DFT results

## sulvanite-type Cu3TaSe4 (space group P-43m)
r2SCAN+rVV10 results
atomic volume: 22.1 A^3/atom

## PdLi$_{23}$Te$_{12}$ (space group No. 115)
DFT-r2SCAN results
G: 19 GPa
tensile modulus: 46 GPa

## Rh$_5$NiMg$_2$Si$_2$ (space group No. 127), (310) facet
DFT-PBEsol results
surface energy: 1.95 J/m²

## CsCeBO$_6$C (space group No. 2)
r2SCAN+rVV10 results
G: 27 GPa
tensile modulus: 71 GPa

## BaAs2O6 (space group P4132)
DFT-PBEsol results
G: 45 GPa
tensile modulus: 117 GPa

## Hg$_2$Cu$_2$O$_5$ (space group No. 123)
r2SCAN+rVV10 results
formation energy from the elements: -0.27 eV per atom

## Ga$_3$LaN$_4$ (space group No. 121), spin-unpolarized
DFT-r2SCAN results
formation energy from the elements: -0.67 eV per atom

## MnCs$_2$Te$_2$ (space group No. 72), (010) facet
r2SCAN+rVV10 results
surface energy: 0.18 J/m²